Computed values

1. CdHg3Te3Se (space group Cm): HSE (remark: doubtful: it includes the strain energy of another functional's geometry) energy of mixing from CdHg3Se4 and CdHg3Te4 in the I-42m structure 6.412 meV/atom
2. CdHg3Te2Se2 (space group C2): LDA (remark: doubtful: it includes the strain energy of another functional's geometry) energy of mixing from CdHg3Se4 and CdHg3Te4 in the I-42m structure 5.791 meV/atom